Calculated properties

With HSE, we obtain for RaClF [P4/nmm, tetragonal] a calculated least direct gap of 6.97 eV, a calculated band gap with spin-orbit coupling of 6.86 eV and a calculated least direct gap with spin-orbit coupling of 6.86 eV.
With HSE, we obtain for Sr2SiF8 [C2/m] a calculated least direct gap of 8.94 eV and a calculated band gap with spin-orbit coupling of 8.94 eV.
Calculations on Li2Ni2PdO6 [C2/m] with r2SCAN+U yield a calculated least direct gap of 0.76 eV.
Calculations on CsMgScF6 [Imma] with HSE yield a calculated least direct gap of 8.70 eV and a calculated band gap with spin-orbit coupling of 8.57 eV.
Calculations on TlInGeCl6 [P312, trigonal] with HSE yield a calculated least direct gap of 3.95 eV, a calculated band gap with spin-orbit coupling of 3.43 eV and a calculated least direct gap with spin-orbit coupling of 3.85 eV.
Calculations on C4H8Br4Si [P-42_1c, tetragonal] with HSE yield a calculated least direct gap of 5.51 eV and a calculated band gap with spin-orbit coupling of 5.43 eV.
Calculations on CsCoRuF6 [P-1] with HSE yield a calculated least direct gap of 2.50 eV.
Calculations on K3ScU2O9 [P-3m1] with HSE yield a calculated least direct gap of 3.72 eV, a calculated band gap with spin-orbit coupling of 3.29 eV and a calculated least direct gap with spin-orbit coupling of 3.36 eV.
With HSE, we obtain for LiScMo2O8 [P-3m1] a calculated least direct gap of 5.22 eV and a calculated band gap with spin-orbit coupling of 5.20 eV.
With HSE, we obtain for Cs2In6Ge3Te14 [P-3m1, trigonal] a calculated least direct gap of 1.42 eV, a calculated band gap with spin-orbit coupling of 1.13 eV and a calculated least direct gap with spin-orbit coupling of 1.26 eV.
Calculations on BSeF [C2/m, monoclinic] with HSE yield a calculated least direct gap of 3.06 eV and a calculated band gap with spin-orbit coupling of 2.81 eV.
Calculations on Tl2CeNdS4 [P2/m] with HSE (remark: 4f levels left out) yield a calculated least direct gap of 2.46 eV.
Calculations on Rb5AuCl4 [I4/mmm] with HSE yield a calculated least direct gap of 3.36 eV, a calculated band gap with spin-orbit coupling of 3.29 eV and a calculated least direct gap with spin-orbit coupling of 3.29 eV.
With HSE, we obtain for Sr3Cr2O6 [I4/mmm, tetragonal] a calculated least direct gap of 1.29 eV.
Calculations on ZnMn3O10 [P-1, triclinic] with HSE yield a calculated least direct gap of 3.69 eV.
Calculations on MgV6O5F19 [P1, triclinic] with HSE yield a calculated least direct gap of 2.23 eV.